compound, functional, shortest distance across [Å], interface dipole [eV]
Pm-3m FeRh(110) on Pca21 HfO2(110), r²SCAN+rVV10, 1.94, 1.48
orthorhombic SrNbO3(010) on hexagonal molybdenum diselenide (0001), r²SCAN+rVV10, 3.16, -2.08